Computed values

Formula  Symmetry  Functional  Result
Ni5AgGa4  P4/mmm  r²SCAN  mean Bader basin volume (Ni) 12.0 Å³; mean Bader basin volume (Ag) 16.0 Å³; mean Bader basin volume (Ga) 11.7 Å³
monoclinic NiRhZn₄  C2/m, monoclinic  r²SCAN  mean Bader basin volume (Ni) 12.8 Å³; mean Bader basin volume (Rh) 17.1 Å³; mean Bader basin volume (Zn) 11.9 Å³